Calculated properties

Within binary-encounter-Bethe (BEB) theory on G0W0 levels//ωB97X-D3(BJ), gaseous C3F6 (name: hexafluoropropene) (remark: not checked against measurements) is found to have a Maxwellian-averaged ionization rate coefficient at an electron temperature of 2 eV of 5e-17 m³/s, a Maxwellian-averaged ionization rate coefficient at an electron temperature of 3 eV of 5.8e-16 m³/s, a Maxwellian-averaged ionization rate coefficient at an electron temperature of 5 eV of 5.8e-15 m³/s and a Maxwellian-averaged ionization rate coefficient at an electron temperature of 10 eV of 4.5e-14 m³/s. Within rev-vdW-DF2, atomic H coadsorbed with 6.2 preadsorbed CN per nm² on Ir(111) (supercell area of 1.61 nm²) (remark: the search may have missed a lower arrangement of the layer) is found to have a d(H_ads–Ir_surf), shortest of 1.60 Å. Within DFT (PBEsol), the band of the antisymmetric C-H stretch of CH3 bonded to N (mixed with the antisymmetric C-H stretch of CH3 bonded to C; the higher in wavenumber of 2 such; 2 modes per cell) at the reacting site before the step (O)2Hf(NEtMe)2* + H2O → (O)2Hf(NEtMe)(OH)* + HNEtMe (earlier: Hf(NEtMe)4 binds at O-H and loses NEtMe as HNEtMe, then the grafted group loses NEtMe as HNEtMe to another O-H) on amorphous SiO2 slab bearing 4.1 OH per square nanometer of surface (1.5 nm² surface cell) (remark: one small patch, and a learned potential made the glass) is found to have a mean length of the bonds involved in the stretch of 1.103 Å. Within a collision-limit estimate on r2SCAN-D4//PBE0-D3(BJ), the gas-phase reaction GaMe2(SiMe3) → GaMe2 + SiMe3 (remark: not checked against measurements) is found to have a log₁₀ of the upper-bound high-pressure-limit rate coefficient in s⁻¹ at 400 °C of -2.3. Within HSE06 ΔSCF on r2SCAN+rVV10 geometries, a C atom (in C4H12NSi; bonded to 3 H and C; one of 2 alike) of the adsorbed product of the step SiH2(NEt2)2 → SiH2(NEt2)* + NEt2* on bare monoclinic HfO2(-111) (coverage 0.76 per nm²) (remark: not checked against measurements; the product may have lower forms) is found to have a carbon 1s binding-energy shift relative to gas-phase SiH2[N(C2H5)2]2 C bonded to 3 H and C of 0.03 eV. Within rev-vdW-DF2, Rh(CH2CHCH2)3 adsorbed on Rh(211) precovered with 7.9 NH per nm² (1.78 nm² cell) (remark: this method missed its lab check on clean surfaces; an adsorbed state may be short-lived; it may split as it lands) is found to have a ΔE_ads relative to the clean surface (positive = weaker adsorption) of 2.59 eV. A Si atom (bonded to 3 H, and to O of the surface) of intact adsorbed SiH3Cl on clean α-Al2O3(0001) (at a coverage of 0.73/nm²) was studied in r2SCAN ΔSCF on r2SCAN+rVV10 geometries (remark: its lab check passed, but had no case like this; partly dissociated, with a bond stretched by over 18%; at best metastable, as a reacted form is lower; a bond of the surface opens), where its Si 2p3/2 core ionization energy (relative to the vacuum level of the surface with no adsorbate, calibrated using one experimental peak) equals 107.52 eV. The etch step (*Si)2(*SiH)Si• + CH3Cl(g) → (*Si)2(*SiH)SiCl + CH3(g) (the dangling bond taking Cl from CH3Cl) on H/Si(100)-(2×1) with H-Si-Si-H dimers (cell area 1.18 nm²) was studied in HSE06-D3(BJ)//r2SCAN+rVV10 with a ωB97M-V cluster correction (remark: not checked against measurements), where its adsorption energy E_ads before reaction (negative = exothermic) equals -0.26 eV, its E(separated products) − E(separated reactants) equals -0.56 eV, its reaction energy before product desorption (relative to isolated reactants) equals -0.63 eV and its desorption energy of the gas-phase product equals 0.06 eV. Within r2SCAN+rVV10, the reaction N-H* + N-Zr(C5H5)(NMe2)2* → (N)2Zr(C5H5)(NMe2)* + HNMe2 (later ligand exchange; following N-H* + ZrCp(NMe2)3 → N-Zr(C5H5)(NMe2)2* + HNMe2; the grafted Zr is bonded to one NH of the surface) on β-Si3N4(0001) with 6.0 NH2 and 6.0 NH per nm² (1.50 nm² cell) (remark: may be largely strain) is found to have a length of the newly formed Zr–N bond in the product of 2.15 Å. Within HSE06 ΔSCF on r2SCAN+rVV10 geometries, a surface Ta atom (bonded to 5 O, and to Cl of the adsorbate; 1.9 Å below the adsorbate-free surface's top heavy atom) beside intact adsorbed HfCl4 on amorphous Ta2O5 bearing 4.7 OH groups per square nanometer (at a coverage of 0.79/nm²) (remark: its lab check passed, but had no case like this; one small patch, and a learned potential made the glass; the surface is metastable, as it has a lower form; its calibration, in a metal, may not carry over; less sure for a transition metal in a compound) is found to have a Ta 4f7/2 core ionization energy (relative to the vacuum level of the surface with no adsorbate, calibrated using one experimental peak) of 31.13 eV. Within DLPNO-CCSD(T)/CBS//B3LYP-D4 plus ωB97M-V/SMD solvation with no outer waters, the exchange equilibrium [WO4]^2- + C2H5NO2 <=> [WO3(C2H3NO2)]^2- + H2O in aqueous medium (ligand, in any protonation state: acetohydroxamate) (remark: not checked against measurements, and ωB97M-V/SMD's mean absolute error on binding constants is 9.3 log units) is found to have a base-10 logarithm of the equilibrium constant at 25 °C of 4.5. An O atom (neighbours Ga at 2.01 Å (which has 5 O), Ga at 2.03 Å (5 O), In at 2.10 Å (5 O), In at 2.39 Å (6 O)) in amorphous In-Ga-Zn oxide (In:Ga:Zn = 2:3:1) (defect-free, quenched sample 8, 1 eV broadening, energy scale calibrated to ZnO's measured peak) was studied in r2SCAN with a full core hole (remark: such values missed their lab check; a learned potential made the glass), where its oxygen K-edge photoabsorption onset (defined by σ reaching 0.25 Mb) equals 532.02 eV, its O K-edge XAS centroid (528–548 eV) equals 538.41 eV, its photon energy of the 1st of 4 absorption maxima at the oxygen K edge equals 534.1 eV, its absorption peak position E_peak at the O K edge (peak 2 of 4) equals 536.6 eV, its hν at O K-edge XAS peak 3 of 4 equals 540.0 eV and its O K-edge XANES peak energy (peak 4 of 4) equals 545.8 eV. Cd on Ga's site in beta-Ga2O3 in C2/m (charge +1, spin 1, on the Ga site with 6 O at a mean 2.00 Å, about Cs symmetry, nucleus: O with 3 Ga at 1.89 to 2.13 Å and 1 Cd at 2.13 Å, 2.99 Å from the atom with the most spin) was studied in r2SCAN on HSE06 geometries (remark: in a test radical the isotropic part was over 25% off the all-electron value), where its ¹⁷O isotropic hyperfine coupling constant equals -20.4 MHz and its anisotropic part b of the ¹⁷O hyperfine interaction (A∥ = a_iso + 2b) equals -20.4 MHz. Pca21-phase ZrO2 doped with 3.12% Y and 3.12% Gd (cation-site basis) and containing 1.56% compensating O vacancies (O-site basis) (zero stress, one Zr30YGdO63 special quasirandom structure (SQS)) was studied in DFT-LDA (remark: not checked against measurements), where its ⟨ε∞⟩ equals 5.41. An In atom (bonded to 5 O; 3.55 Å from the defect) at an O vacancy holding one H (charge +1; as H on metal; the missing O was bonded to 4 In; nearest metals In at 2.1 Å, In at 2.1 Å, In at 2.4 Å, In at 2.5 Å and In at 3.5 Å) in amorphous In2O3 was studied in HSE06 on r2SCAN geometries (remark: such values missed their lab check, which had only other elements; a learned potential made the glass), where its ¹¹⁵In quadrupole coupling C_Q (eQV_zz/h) equals 245 MHz. Within rev-vdW-DF2, the band of the rock of CH3 bonded to N (mixed with the Ta-N stretch of N bonded to two C, Ru and Ta; the 4th highest in wavenumber of 4 such; one mode per cell) at the reacting site after the step Ta(NMe2)5 → Ta(NMe2)4* + NMe2* on bare (0001)-oriented Ru (1.0 nm² surface cell) (remark: not checked against measurements; the product may have lower forms) is found to have an infrared intensity per cell for polarization perpendicular to the surface of 0.2 km/mol. Within r2SCAN on HSE06 geometries, Li on Ga's site next to Mn on Ga's site in wurtzite GaN in P63mc (charge 0, spin 1, about Cs symmetry, nucleus: Ga with 4 N at 1.93 to 2.01 Å, 3.2 Å from the atom with the most spin, mean of 2 alike) (remark: the isotropic part lacks core polarization; in a test radical the isotropic part was over 25% off the all-electron value) is found to have a Fermi contact term for ⁶⁹Ga of 28.6 MHz and a ⁶⁹Ga anisotropic hyperfine parameter b (A∥ = a + 2b) of 2.22 MHz. Nickel at the hafnium position (Ni_{Hf}) in hafnium silicate in No. 141 (charge -1, spin 3/2, about Cs symmetry, nucleus: Ni with 6 O at 1.99 to 2.13 Å, part of the defect and with the most spin) was studied in r2SCAN on HSE06 geometries (remark: transition-metal guests' couplings missed their lab check; much of the isotropic part may be the PAW potential's error; the orbital term is left out, and may be large), where its Fermi contact term for ⁶¹Ni equals 61.1 MHz. An ordered monolayer of the carboxylic acid C12H24O2 (R-COOH → RCOO* + H*, R = undecyl, H* on a surface anion) on pristine (10-10) face of AlN (packing density 4.32 molecules/nm², 2 per supercell) was studied in r2SCAN+rVV10 on rev-vdW-DF2 geometries (remark: this kind of calculation missed its lab check; such changes were mostly too negative), where its Φ_coated − Φ_uncoated (step in E_vac at zero band bending) equals -0.55 eV.